Task: estimate the PBEsol result for the band of the symmetric N-H stretch of NH2 bonded to Si (one mode per cell) at the reacting site after the step NH3(g) → NH2* + H* (at two bonded surface atoms (bare Si and bare Si)) on otherwise hydrogen-covered silicon (110) face (simulation cell of 1.3 nm²) (remark: the product may have lower forms).
Answer: mean length of the stretching bonds 1.023 Å

Task: estimate the r²SCAN+rVV10 result for the band of the antisymmetric C-H stretch of CH3 bonded to N (the 2nd highest in wavenumber of 3 such; 4 modes per cell) at the reacting site after the step O-H* + Hf(NEtMe)4 → O-Hf(NEtMe)3* + HNEtMe on alpha-cristobalite SiO2 (101) surface carrying 4.9 × 10¹⁴ single silanols/cm² (simulation cell of 1.6 nm²) (remark: the product may have lower forms).
Answer: mean length of the stretching bonds 1.098 Å and Cartesian force constant between the bond's two atoms (along the bond) 28.4 eV/Å²